DFT results

free-standing HfO$_2$ slab (parent phase: polar orthorhombic Pca21, orientation: (011), cation layers: 8), polar c axis, 1 × (3 O → 2 N) per 37 Å² cell on each surface by r²SCAN+rVV10 (remark: not checked against measurements) -> mean cation Bader charge in cation layer 1 (counted from the polarization's positive face) 2.44 e, mean cation Bader charge in cation layer 2 (counted from the polarization's positive face) 2.58 e, mean cation Bader charge in cation layer 3 (counted from the polarization's positive face) 2.63 e, mean cation Bader charge in cation layer 4 (counted from the polarization's positive face) 2.66 e, mean cation Bader charge in cation layer 5 (counted from the polarization's positive face) 2.66 e, mean cation Bader charge in cation layer 6 (counted from the polarization's positive face) 2.60 e
free-standing (100) slab of tetragonal (P42/nmc) ZrO$_2$ with 8 cation layers, orientation given for a 3.6 × 3.6 × 5.2 Å bulk cell, each surface carrying 1 adsorbed H$_2$O per 37 Å² by r²SCAN+rVV10 (remark: not checked against measurements; it may have no barrier to the lower form; only metastable) -> mean cation Bader charge in cation layer 1 (counted from the surface, mean of both faces) 2.64 e, mean cation Bader charge in cation layer 2 (counted from the surface, mean of both faces) 2.69 e, mean cation Bader charge in cation layer 3 (counted from the surface, mean of both faces) 2.68 e, mean cation Bader charge in cation layer 4 (counted from the surface, mean of both faces) 2.69 e